DFT results

[r2SCAN with HSE06 band edges] HfZrO4 [Cmmm], W interstitial defect, growth conditions chosen to minimise the dopant's formation energy, W chemical potential 0 eV referenced to the element (remark: a lower state may be missing; not checked against measurements): E_form at the VBM (q = +3) = -5.23 eV, E_form at the VBM (q = +2) = -2.13 eV, E_form at the VBM (q = +1) = 1.44 eV, E_form at the VBM (q = 0) = 5.36 eV, E_form at the VBM (q = -1) = 10.12 eV, E_form at the VBM (q = -2) = 14.70 eV
[r2SCAN] amorphous In-Ga-Zn-O (In:Ga:Zn = 2:1:1), Zn atom (bonded to 4 O; 3.32 Å from the defect) at interstitial H (charge -1; as H on metal; nearest metals Zn at 1.7 Å, In at 2.0 Å, Ga at 2.7 Å, In at 3.2 Å and In at 3.3 Å) (remark: such values missed their lab check; a learned potential made the glass; usually not the lowest form at this charge): ⁶⁷Zn quadrupolar coupling constant C_Q = 23.7 MHz, η (EFG) = 0.49